HgPdP2O7 in C2/c / DFT-r2SCAN / G: 22.2 GPa / modulus of elasticity: 56.9 GPa / transverse contraction ratio: 0.28 / density: 5.22 g/cm^3 / bulk modulus: 30.6 GPa / elastic anisotropy (universal index): 6.7
La5PtAu2 in Pbam / DFT-r2SCAN / density of states at the Fermi energy including spin-orbit interaction: 1.15 per eV per atom
orthorhombic PuRuGaH₂ in Cmcm / DFT-r2SCAN / absolute value of the spin moment μ_S at the Pu site (SOC included): 4.08 μ_B
orthorhombic Ba₄InNbO₈ in Cmmm / DFT-r2SCAN / compression modulus: 110 GPa
hexagonal Y₂TiIr₃ in P6₃/mmc / DFT-r2SCAN / ω_p: 2.81 eV / root mean square (RMS) electron velocity on the Fermi surface: 3.59 ×10⁵ m/s / figure of merit ρ_0λ: 26.5 ×10⁻¹⁶ Ω m² / minimum unscreened plasma frequency: 1.86 eV / highest plasma frequency ω_p in any direction: 4.10 eV / product of resistivity and electron mean free path along the most favourable axis: 15.3 ×10⁻¹⁶ Ω m²
C12H8CdI2N4O in P21 / r²SCAN+rVV10 / electron effective mass m_n* (density of states): 5.1 mₑ / 300 K effective density of conduction-band states N_C: 2.9e+20 cm^-3 / energy difference between the first and second conduction bands: 0.00 eV / hole effective mass m_p*: 16 mₑ / valence-band density-of-states effective mass: 9.8 mₑ / N_V (300 K): 7.6e+20 cm^-3
orthorhombic Ho₂ZrS₅ in Pnma / DFT-HSE06 (remark: 4f levels left out) / computed minimum vertical gap between the valence and conduction bands: 2.04 eV
Ni6PtSb in P-6m2 / DFT-r2SCAN / density of states at the Fermi energy including spin-orbit interaction: 1.38 per eV per atom
rhombohedral NpHTeI in R3m / r²SCAN+rVV10 / centre of gravity of the occupied Te 5s states with respect to the Fermi energy: -10.02 eV / tellurium 5p occupation number per atom: 4.1 / centre of gravity of the occupied Te 5p states with respect to the Fermi energy: -1.46 eV / iodine 5p occupation number per atom: 5.0 / centre of gravity of the occupied I 5p states with respect to the Fermi energy: -2.53 eV
orthorhombic LaScSe₃ in Pnma / r²SCAN+rVV10 / average volume per atom: 24 Å^3/atom
monoclinic CuInHfS₃ in P2₁/m / DFT-r2SCAN / elastic stiffness constant C11: 41.6 GPa / elastic stiffness constant C12: 17.7 GPa / elastic stiffness constant C13: 36.0 GPa / elastic stiffness constant C22: 113 GPa / elastic stiffness constant C23: 28.9 GPa / elastic stiffness constant C33: 82.9 GPa
monoclinic Co₂Pd₅Pt₄ in P2/m / DFT-r2SCAN / Co–Co nearest-neighbor distance: 2.39 Å / shortest Co–Pd distance: 2.59 Å / shortest Co–Pt distance: 2.59 Å / Pd–Pd nearest-neighbor distance: 2.71 Å
LaAg4In2 in I4/mmm / DFT-r2SCAN / average volume per atom: 21 Å^3/atom
tetragonal PtCuGa₄ in P4/mmm / DFT-r2SCAN / magnitude of the Ga quadrupole coupling constant: 6.99 MHz / max. NQR freq. (Ga): 3.55 MHz
monoclinic lanthanum sesquichloride (La₂Cl₃) in C2/m / r²SCAN+rVV10 shifted to the HSE06 gap / computed onset energy in excess of the band gap E_g: 0.14 eV / direct absorption onset at α = 10 μm⁻¹: 1.34 eV / direct optical absorption coefficient α at λ = 589 nm: 31 per μm / ideal solar cell efficiency η (thickness L = 0.5 μm, direct absorption): 24.3 %
V2MoB4 in Immm / DFT-r2SCAN / elastic stiffness constant C11: 649 GPa / elastic stiffness constant C12: 161 GPa / elastic stiffness constant C13: 130 GPa / elastic stiffness constant C22: 539 GPa / elastic stiffness constant C23: 168 GPa / elastic stiffness constant C33: 636 GPa
InTi3Se6 in P-3m1 / r²SCAN+rVV10 / shortest Ti–Se distance: 2.54 Å / shortest In–Se distance: 3.38 Å
orthorhombic BaAg in Pnma / DFT-r2SCAN / Ba 5d PDOS at E_F (states/eV/Ba atom): 0.87 / Ag 4d PDOS at E_F (states/eV/Ag atom): 0.025
monoclinic Rb₂PbPuS₄ in P2/m / r²SCAN+rVV10 / net spin moment: 0.0 Bohr magnetons per atom
BaCuPS4 in I-4 / r²SCAN+rVV10 / formation energy per atom: -1.0 eV atom⁻¹
tetragonal Li₄Tl₃Pb in I4/mmm / DFT-r2SCAN / R at λ = 450 nm: 92 % / R at λ = 550 nm: 93 % / R at λ = 633 nm: 94 % / R at λ = 650 nm: 94 %
trigonal CdInPuCl₆ in P3̄1c / r²SCAN+U / average net Bader charge per Cd atom: 1.23 e / average net Bader charge per In atom: 0.85 e / average net Bader charge per Pu atom: 2.07 e / average net Bader charge per Cl atom: -0.69 e
rhombohedral Ac₂ZnCoO₆ in R3̄ / r²SCAN+U / average volume per atom: 12 Å^3/atom
orthorhombic LaPd₅As₂ in Immm / DFT-r2SCAN / G: 25.4 GPa / modulus of elasticity: 71.5 GPa / transverse contraction ratio: 0.41 / density: 9.47 g/cm^3 / bulk modulus: 131 GPa / elastic anisotropy (universal index): 5.0